## sphalerite (ZnS), S-on-Zn antisite defect, lowest-energy configuration for each charge state
DFT-r2SCAN results
remark: not checked against measurements
relaxation volume in charge state +1 with the Fermi level at the valence band maximum: 15.1 Å3
charge-state +1 relaxation volume, Fermi level pinned to the conduction band edge: 24.5 Å3
(dE_f/dε_∥)_min over orientations, (001) biaxial strain, tension positive, q = +1, E$_F$ = E$_{VBM}$: -86 meV/%
maximum dE_f/dε over defect orientations for biaxial tensile strain in the (001) plane, q = +1, E$_F$ at the VBM: -8 meV/%
lowest slope of formation energy vs. tensile strain among defect orientations, uniaxial stress along [110], charge +1, Fermi level at the valence band maximum: -44 meV/%
max ∂E$_{form}$/∂ε for [110] uniaxial stress, tension positive, maximum taken over orientations, charge state q = +1, ε$_F$ = VBM: 34 meV/%

## Al$_3$Ru$_2$ [I4/mmm], migration of the Ru vacancy, diffusion of a constituent element
DFT-r2SCAN results
ΔV$_{rel}$ (ground state): -1.4 Å3
saddle-point relaxation volume: 3.6 Å3

## wurtzite AlN [P6$_3$mc], Al-site Zr neighboring Al-site Mg, lowest-energy configuration for each charge state
DD-r2SCAN results
remark: not checked against measurements
relaxation volume in charge state -1 with the Fermi level at the valence band maximum: 14.3 Å3
charge-state -1 relaxation volume, Fermi level pinned to the conduction band edge: 7.2 Å3
change in formation energy per unit tensile biaxial strain in the (001) plane for charge state -1 with the Fermi level at the valence band maximum: -534 meV/%
lowest slope of formation energy vs. tensile strain among defect orientations, uniaxial stress along [100], charge -1, Fermi level at the valence band maximum: -196 meV/%
max ∂E$_{form}$/∂ε for [100] uniaxial stress, tension positive, maximum taken over orientations, charge state q = -1, ε$_F$ = VBM: -179 meV/%

## rutile SnO$_2$, Sn-site In neighboring Sn-site In, lowest-energy configuration for each charge state
HSEsol results
remark: the pair may not be bound; not checked against measurements
relaxation volume in charge state -2 with the Fermi level at the valence band maximum: 9.6 Å3
charge-state -2 relaxation volume, Fermi level pinned to the conduction band edge: -7.5 Å3
change in formation energy per unit tensile biaxial strain in the (001) plane for charge state -2 with the Fermi level at the valence band maximum: -151 meV/%
strain sensitivity of the charged-state formation energy at the VBM, q = -2, uniaxial tensile stress along [100], signed per unit tensile strain: -30 meV/%

## 3C-SiC [F$\bar{4}$3m], Si-site Al neighboring Si-site Al, lowest-energy configuration for each charge state
DFT-HSE06 results
remark: not checked against measurements
V$_{rel}$ (q = 0): 7.3 Å3
minimum dE_f/dε over defect orientations for biaxial tensile strain in the (001) plane, charge state 0: -168 meV/%
(dE_f/dε_∥)_max over orientations, (001) biaxial strain, tension positive, q = 0: -86 meV/%
strain derivative of the defect formation energy for uniaxial stress along [110] (tensile strain positive), charge state 0, minimum over defect orientations: -116 meV/%
highest slope of formation energy vs. tensile strain among defect orientations, uniaxial stress along [110], charge 0: 26 meV/%

## zinc-blende GaP [F-43m], interstitial Hf, in the lowest form on its migration path
DFT-HSE06 results
remark: not checked against measurements
relaxation volume in charge state +4 with the Fermi level at the valence band maximum: 35.9 Å3
charge-state +4 relaxation volume, Fermi level pinned to the conduction band edge: 23.1 Å3

## β-Si$_3$N$_4$, Si-site Ti neighboring a Si-on-N antisite defect, lowest-energy configuration for each charge state
DD-r2SCAN results
remark: the spin is unsure; not checked against measurements
relaxation volume in charge state +2 with the Fermi level at the valence band maximum: 3.2 Å3
charge-state +2 relaxation volume, Fermi level pinned to the conduction band edge: 7.7 Å3

## low quartz (SiO$_2$), Si vacancy neighboring O-site S, lowest-energy configuration for each charge state
DFT-HSE06 results
remark: depends on the cell's size; not checked against measurements
V$_{rel}$ (q = 0): -25.4 Å3
strain derivative of the formation energy in charge state 0 under tensile biaxial strain in the (001) plane: 9 meV/%
strain derivative of the defect formation energy for uniaxial stress along [100] (tensile strain positive), charge state 0, minimum over defect orientations: -80 meV/%
highest slope of formation energy vs. tensile strain among defect orientations, uniaxial stress along [100], charge 0: 60 meV/%

## Pd [Fm$\bar{3}$m], one phosphorus atom captured by a single vacancy, P at a site neighboring 8 Pd
DFT-r2SCAN results
remark: run without spin, though r2SCAN would give the crystal moments; rough, from a coarse k-mesh
Ω$_{rel}$: -0.3 Å3

## Mo$_3$Si [Pm$\bar{3}$n], interstitial Br, bromine in its most stable position, adjacent to 1 Si and 3 Mo, with off-site displacement of host Si
DFT-r2SCAN results
remark: rough, from a coarse k-mesh
Ω$_{rel}$: 26.3 Å3

## Si$_2$N$_2$O [Cmc2$_1$], interstitial P, ground-state configuration along the migration path
DFT-PBEsol results
remark: not checked against measurements
relaxation volume in charge state +1 with the Fermi level at the valence band maximum: 3.8 Å3
charge-state +1 relaxation volume, Fermi level pinned to the conduction band edge: 14.2 Å3

## zinc-blende ZnSe [F-43m], vacancy of Zn, in its lowest form at each charge
DFT-HSE06 results
remark: not checked against measurements
relaxation volume in charge state -2 with the Fermi level at the valence band maximum: -11.4 Å3
charge-state -2 relaxation volume, Fermi level pinned to the conduction band edge: -34.5 Å3
change in formation energy per unit tensile biaxial strain in the (001) plane for charge state -2 with the Fermi level at the valence band maximum: 38 meV/%
strain sensitivity of the charged-state formation energy at the VBM, q = -2, uniaxial tensile stress along [110], signed per unit tensile strain: 19 meV/%